Computed values

* gallium aluminum arsenide Ga3Al5As8 (P3m1, no. 156), O_i^{0}, 48-atom cell: DFT (PBE) calculated max. energy gap near EF 0.866 eV, calculated energy separation between the highest filled and lowest empty states 0.866 eV
* tungsten molybdenum oxide WMoO6 (P4mm, no. 99), Mo_W^{0}, 32-atom cell: rSCAN calculated max. energy gap near EF 0.305 eV, calculated energy separation between the highest filled and lowest empty states 0.305 eV